According to HSE12, a sheet of ordered Hf0.25Zr0.75S2 [R-3m, rhombohedral] (3 layers) has a theoretical smallest direct gap of 2.104 eV.
At the TASK level, the (100) surface of Tl2TiO3 [Pnma] (18.9 Å film) (remark: doubtful: the cells may differ in a second way, such as a distortion that only some of them made, so their differences needn't come from the stated change) shows a theoretical smallest direct gap of 3.813 eV.
According to HSE06, Zr3N4 [R-3m, rhombohedral] has a theoretical smallest direct gap of 2.125 eV. Experiment gives Zr3N4 (cubic Th3P4 type, I-43d) a band gap of 1.6 eV (direct; spectroscopy combined with theory, soft X-ray spectroscopy).
According to HSE06, the HfGeSi2O8 (100) surface [Cmm2, orthorhombic] (9.2 Å film) has a theoretical smallest direct gap of 2.943 eV.